DFT results

Within r2SCAN meta-GGA, 7 atomic planes of B1 TaN(111), N-terminated, between CsCl-type RuAl(110) electrodes (films in order from the bottom, supercell of 8/12/8 surface cells, strained ≤ 3% to match, close-packed rows of each film at 7° then 7° to those of the film below) (remark: an idealized interface; a layer is distorted or partly rebuilt) is found to have a vertical distance between the facing atomic planes of TaN and the RuAl above it of 2.80 Å, a nearest-neighbor N-Al distance (shortest) across the upper TaN/RuAl interface of 3.12 Å and a nearest-neighbor N-Ru distance (shortest) across the upper TaN/RuAl interface of 2.35 Å.